Simulation summary

a Ga dangling bond (backed by three As) near the interface of Al2O3 on In0.5Ga0.5As(110), 1.2 Å into the In0.5Ga0.5As from interface 1, the upper (110) face of In0.5Ga0.5As against Al2O3, total charge 0, reaction: Ga• + H2 → Ga-H + H / r²SCAN+rVV10 (remark: one path at one site in one model; not checked against measurements) / reaction energy for infinitely separated reactants and products: 1.66 eV
reaction TaHCp2(NH)* → TaCp2(NH)* + H* on N-terminated ε-TaN(10-11) / rev-vdW-DF2 (remark: this method puts whole depositions too far uphill) / Δ_rE for separately adsorbed species: -0.50 eV
aq. reaction producing HCl + Ge(OH)(GeH3)3 from HOCl + GeH(GeH3)3, 1 M undissociated species in pure water, implicit solvent only / ωB97M-V/C-PCM//B3LYP-D4 (remark: checked against only a few measurements) / change in Gibbs energy on reaction at 25 °C: -257.8 kJ/mol
amorphous ternary oxide containing indium and gallium in a mole ratio of 1 to 5, Ga atom (bonded to 5 O; to 4 O without the defect; 3.16 Å from the defect) at an O vacancy with two H 4.0 and 5.8 Å away (charge +2; as one H on metal and a hydroxyl; the missing O was bonded to 3 Ga; the metals nearest to the vacant site are Ga at 2.1 Å, Ga at 2.2 Å, Ga at 2.6 Å, Ga at 2.8 Å and Ga at 3.0 Å) / LAK on r²SCAN geometries (remark: such values missed their lab check; a learned potential made the glass; includes a lasting rearrangement of the glass) / ⁷¹Ga quadrupole coupling constant (C_Q): -21.8 MHz
hydroxylated m-HfO2(-111) with 2.3 terminal and 2.3 bridging OH groups per nm², band of the O-H stretch of hydrogen-bonded OH bonded to two Hf (one mode per cell) at the reacting site before the step O-H* + AlMe3 → O-AlMe2* + CH4, 1.3 nm² surface cell / r²SCAN+rVV10 (remark: such values missed their lab check in r2SCAN+rVV10; rough for a hydrogen-bonded group) / Morse-corrected vibrational frequency: 2813 cm⁻¹
amorphous ternary oxide containing gallium and zinc in a mole ratio of 1 to 2, hydroxyl's O at interstitial H (charge +1) / r²SCAN with half a core hole (remark: such values missed their lab check; a learned potential made the glass; most sites include a lasting rearrangement of the glass) / mean change in the first moment of the O K-edge absorption spectrum of each atom on introducing the defect, over the 3 O atoms bonded to 2 Zn: 1.45 eV / mean change in the first moment of the O K-edge absorption spectrum of each atom on introducing the defect, over the 9 O atoms bonded to 3 Zn: 1.30 eV
amorphous ternary oxide containing indium and zinc in a mole ratio of 1 to 2, O atom (bonded to 1 In and 3 Zn; 1.57 Å from the defect) at an O vacancy (charge +2; the missing O was bonded to 2 In and 2 Zn; nearest metals Zn at 1.7 Å, In at 2.2 Å, In at 2.3 Å, Zn at 2.9 Å and Zn at 3.2 Å) / HSE06 on r²SCAN geometries (remark: such values missed their lab check; a learned potential made the glass) / ¹⁷O quadrupolar coupling constant C_Q: 1.84 MHz
(111) surface of germanium with every outermost atom terminated by a single hydrogen atom, etch step (*Ge)GeH2(OH) → *GeH + GeH(OH)(g) (GeH(OH) leaving), cell area 1.25 nm² / r²SCAN+rVV10 (remark: its k-points omit Γ, so the gap may be too wide) / computed E_g of the thin slab before reaction, surface states included: 1.49 eV / computed E_g of the thin slab at the TS, surface states included: 1.15 eV / computed HOMO–LUMO gap of the thin slab after the step (including surface states, any gaseous product removed): 1.49 eV
TS1 (aqueous Si–Ge cleavage by HF2⁻, Si(GeH3)(OH)2-GeH3 cluster model of SiGe), 1 further explicit water, etchant at 1 mol/L, associative path; at this point: Si-F forms / B3LYP-D4/C-PCM / d(Si–Ge) for the bond to the leaving group: 2.393 Å / imag. freq. (abs. value): 92 cm⁻¹ / silicon–fluorine separation along the forming bond: 2.265 Å / bond angle between the attacking and departing groups: 79 °
gaseous TaCl4(NEt2), name: tetrachloro(diethylamido)tantalum / binary-encounter-Bethe (BEB) theory on G0W0 levels//ωB97X-D3(BJ) (remark: not checked against measurements) / rate coefficient for ionization by electron impact (Maxwell–Boltzmann distribution, k_BT_e = 2 eV): 6.3e-16 m³/s / rate coefficient for ionization by electron impact (Maxwell–Boltzmann distribution, k_BT_e = 3 eV): 5.9e-15 m³/s / rate coefficient for ionization by electron impact (Maxwell–Boltzmann distribution, k_BT_e = 5 eV): 4.2e-14 m³/s / rate coefficient for ionization by electron impact (Maxwell–Boltzmann distribution, k_BT_e = 10 eV): 2.2e-13 m³/s
bilayer of H-MoSeTe (Se-Mo-Te from the bottom) midway between AbA BaB and AbA CbC stacking, stacking notation starts at the bottom, capitals mark anions / HSE06-D3(BJ) on r²SCAN+rVV10 geometries (remark: not checked against measurements; sensitive to the layer spacing, which this method didn't relax) / total energy minus that of the AbA BaB stacking sequence: 49.55 meV per unit cell
outward chlorine transport at the (110)-oriented rhodium surface, 1.6 Cl atoms/nm² coverage, out of the favoured site 2.15 to 4.3 Å below the surface into the favoured surface site / r²SCAN+rVV10 on rescaled rev-vdW-DF2 geometries (remark: not checked against measurements; metastable, as a structure with a displaced host atom lies over 1 eV lower; a lower route may have been missed) / zero-point-exclusive overall barrier height: 0.27 eV
reaction Hf(MeCp)(NH)* → Hf(MeCp)N* + H* on Hf/N-terminated HfN(100) / harmonic transition-state theory on RPBE//rev-vdW-DF2 (remark: the barrier may be too low, as DFT didn't follow the whole path) / 200 °C forward rate constant, log10(k/s⁻¹): 2.5 / 300 °C forward rate constant, log10(k/s⁻¹): 4.3 / 400 °C forward rate constant, log10(k/s⁻¹): 5.5 / log10(k_rev/s⁻¹) at 300 °C, per site at unit coverages: 7.4
gaseous TeCl(NHtBu), name: (tert-butylamido)chlorotellurium / binary-encounter-Bethe (BEB) theory on G0W0 levels//ωB97X-D3(BJ) (remark: not checked against measurements) / rate coefficient for ionization by electron impact (Maxwell–Boltzmann distribution, k_BT_e = 2 eV): 9.5e-16 m³/s / rate coefficient for ionization by electron impact (Maxwell–Boltzmann distribution, k_BT_e = 3 eV): 6.4e-15 m³/s / rate coefficient for ionization by electron impact (Maxwell–Boltzmann distribution, k_BT_e = 5 eV): 3.7e-14 m³/s / rate coefficient for ionization by electron impact (Maxwell–Boltzmann distribution, k_BT_e = 10 eV): 1.8e-13 m³/s
Co substituting for Ru at the coincidence interface of RuAl(110) with Si-terminated 3C-SiC(111), one solute atom per 1.64 nm², matched at 13:20 surface cells, rotated by 16.1°, SiC strained by 0.8% and -1.3% / DFT (r2SCAN) (remark: this method missed its lab check; an idealized interface, with no sites tried inside the SiC) / change in ideal work of separation per segregant atom, Rice-Wang thermodynamic model, segregant on the RuAl fracture surface (negative if embrittling): 0.06 eV / W_sep(segregated) − W_sep(clean) per unit area, solute on the RuAl fracture surface: 0.01 J m-2
amorphous Ga-Zn oxide (Ga:Zn = 1:1), O atom (neighbours Ga at 1.85 Å (which has 4 O), Zn at 2.03 Å (4 O), Zn at 2.04 Å (4 O), Zn at 2.07 Å (5 O)), defect-free, quenched sample 8 / DFT (r2SCAN) (remark: not checked against measurements; a learned potential made the glass) / O 1s XPS binding energy shift (initial-state approximation) referenced to the mean of all O sites in the defect-free film: 0.09 eV
cubic yttrium oxide (space group Ia-3, no. 206), Ge dopant on an Y site, charge 0, spin 1/2, on the Y site with 6 O at a mean 2.28 Å, about C3 symmetry, nucleus: Ge with 3 O at 1.89 Å, part of the defect and with the most spin / PBEsol on HSE06 geometries (remark: this charge is never the stable one; the isotropic part lacks core polarization) / isotropic ⁷³Ge hyperfine constant: -857 MHz / anisotropic ⁷³Ge hyperfine coupling constant b (A∥ = a + 2b): -11.4 MHz
initially bare Cu(111), then modified (added N: 6.1 per nm²), recoil ejection of CuN from the surface, kick along the outward normal to the group CuN as a whole with ligands that it shared with its neighbours, which has 5 Cu-Cu, 1 Cu-N and 3 N-Cu bonds to the surface and whose Cu is outermost, 0.66 nm² cell at 0 K, one trajectory after a recoil of 8.445 eV / r²SCAN molecular dynamics / exit angle relative to the surface normal as the copper breaks free: 45 ° / parallel kinetic energy E_∥ of Cu on clearing the surface: 0.39 eV / lattice kinetic energy as the departing Cu atom clears the slab: 1.57 eV / max atomic displacement (slab atoms, at the time of Cu escape): 0.82 Å
SiH3SiH2SiH2 adsorbed on Si-terminated IrSi(011) (axes b < a < c) precovered with 2.5 CH2CHCH2 per nm², 1.57 nm² cell / r²SCAN+rVV10//rev-vdW-DF2 (remark: the same calculation in rev-vdW-DF2 missed its lab check on clean surfaces; the layer rearranges into a higher form than its reference, and a lower one may exist; an adsorbate has partly split; an adsorbed state may be short-lived) / E_form using SiH4 gas and H2 gas as references: -1.29 eV / adsorption energy relative to that on the clean surface (positive = destabilized): 1.22 eV
ligand exchange reaction [Co(NH2OH)2(H2O)4]²⁺ + NH2OH → [Co(NH2OH)3(H2O)3]²⁺ + H2O in water, ligand, in any protonation state: hydroxylamine / ωB97M-V/C-PCM//B3LYP-D4 with no outer waters (remark: the same calculation in ωB97M-V/SMD missed its lab check) / log stability constant (log₁₀ K) at 25 °C: 2.1
reaction Ni(EtCp)2* → Ni(cyclo[C(CHCH3)CHCHCHCH])(EtCp)* + H* on Al/Ni-terminated NiAl(110) precovered with 1.8 CH3CH(CH2)CH3 per nm², supercell area of 1.64 nm² / harmonic transition-state theory on r²SCAN+rVV10//rev-vdW-DF2 (remark: the same calculation in rev-vdW-DF2 missed its lab check on clean surfaces' barriers; any barrier to entering the layer is left out; may be too fast, as any rise to the separated fragments isn't counted) / log₁₀ of the reaction probability per gas-surface collision at 300 °C, without blocking by the layer: -6.6
clean Mo(110), band of the scissor of CH2 bonded to two Mo and N (one mode per cell) at the reacting site after the step NMe2* → MeN=CH2* + H* (earlier: NMe2 is adsorbed alone), 1.1 nm² surface cell / rev-vdW-DF2 (remark: not checked against measurements; the product may have lower forms) / out-of-plane IR intensity per cell: 2.3 km/mol
α-alumina, Mg–Si complex (Mg_Al–Si_Al), charge -1, spin 1/2, about C1 symmetry, nucleus: O with 3 Al at 1.79 to 1.92 Å, 2.35 Å from the atom with the most spin / hybrid DFT (HSE06) (remark: this charge is never the stable one) / p-orbital spin population in the atom's PAW sphere: 0.060 electrons
initially bare rutile-phase SnO2(110) with O replaced by Br (2 Br per O) at an areal density of 7.0 O nm⁻², reaction O(surface) + 2 HBr(g) → 2 Br(surface) + H2O(g), 1.29 nm² supercell / RPBE//r²SCAN+rVV10 (remark: not checked against measurements; a rebuilt layer, which a real surface needn't reach; sensitive to the slab's thickness) / coverage-averaged reaction energy, 0 → this coverage: -0.71 eV / interval-averaged reaction energy (coverage from 4.7/nm² to the current coverage): -1.25 eV
polar orthorhombic (Pca21) HfO2 with Gd on 6.25% of the cation sites and compensating vacancies on 1.56% of the O sites, (111) film at +3% biaxial strain, one quasi-random Hf30Gd2O63 cell, uniform polarization reversal with oxygen crossing the cation planes, through Pbcm / r²SCAN+rVV10 / average displacement of the anions with respect to the cations: 0.800 Å / effective anion charge averaged over the switching path: -2.04 e
HZO (HfZrO4) (space group P21, no. 4), Gd dopant on a Hf site, atomically ordered alloy / hybrid DFT (HSE06) (remark: not checked against measurements) / max. stable charge state q: 1 e / lowest stable charge state q: -1 e
α-tin monoxide (space group P4/nmm, no. 129), vacancy–H complex (Va_Sn–H_i), charge -1, C1 but nearly Cs symmetry, local vibrational mode: the 2nd highest of 3, a bend or wag of H across its bond to O / DFT (r2SCAN) / kinetic energy distribution (KED) fraction for the H atom in the defect: 0.90 / modal KE fraction (O neighbour, 0.97 Å from defect H): 0.09 / vibration angle of the defect's H atom with respect to the c-axis: 26 °
4H-silicon carbide, Cl–F complex (Cl_C–F_i), 4H polytype, charge +1, spin 1/2, on the hexagonal site of C, about C1 symmetry, nucleus: Si with 4 C at 1.87 to 1.91 Å, 3.13 Å from the atom with the most spin / DD-PBE0 on HSE06 geometries (remark: the isotropic part lacks core polarization) / A_iso(²⁹Si): -29.6 MHz / anisotropic ²⁹Si hyperfine constant b (A∥ = a + 2b): -2.01 MHz
thermal ALD of NiSi on Ni/Si-terminated NiSi(010) (axes b < a < c) from Ni(EtCp)2, then SiH3Cl, doses: 10 Pa for 2 s then 100 Pa for 10 s, with 5 s purges / a mean-field microkinetic model on rev-vdW-DF2 (worse than guessing on published processes) (remark: this model missed its lab check; growth from the precursor alone may be false; the model has no sink for the precursor's carbon, so any that stays limits growth; no growth of NiSi, with solid SiC favoured; that may be false, as this functional puts deposition too far uphill; the cycles swing, perhaps falsely, and their mean is taken) / net growth per cycle (GPC) of Ni at 400 °C: 0.048 atoms/nm² / net growth per cycle (GPC) of Si at 400 °C: 0.096 atoms/nm²
In-Ga-Zn oxide (amorphous, 2:1:2 metal atomic ratio), O atom (bonded to 2 In and 2 Zn; 3.26 Å from the defect) at an O vacancy holding one H (charge -1; as H on metal; the missing O was bonded to 2 In and 2 Zn; nearest metals In at 2.0 Å, Zn at 2.0 Å, In at 2.1 Å, Zn at 2.3 Å and Ga at 3.4 Å) / LAK on r²SCAN geometries (remark: such values missed their lab check; a learned potential made the glass; it may ionize in a larger cell; metals trap two of the electrons, and in HSE06 such forms are almost never as stable as charge +1) / ¹⁷O quadrupolar coupling constant C_Q: 0.90 MHz
the reaction Si3H8* → SiH3SiHSiH3* + H* on Si-terminated tetragonal MoSi2(112) precovered with 6.5 Br per nm², 1.24 nm² cell / RPBE//rev-vdW-DF2 (remark: the layer has a lower arrangement that the search missed; the surface itself rearranges; the layer rearranges into a higher form than its reference, and a lower one may exist) / E_TS − E(gas-phase reactant): 2.57 eV / transition-state destabilization relative to the clean surface, both energies referenced to the gas (positive = less stable): 1.87 eV
titanium (Ti) (space group P63/mmc, no. 194), interstitial Cl diffusion, along [001], the slowest diffusion direction / PBEsol + harmonic transition-state theory on rescaled r²SCAN geometries and vibrations (remark: not checked against measurements) / log10 diffusivity (m²/s, T = 100 °C): -25.3 / log10 diffusivity (m²/s, T = 400 °C): -16.6 / log10 diffusivity (m²/s, T = 800 °C): -12.5 / activation energy for diffusion from the Arrhenius slope at 400 °C: 1.45 eV / log10 D_0 (D_0 in m²/s, T = 400 °C): -5.7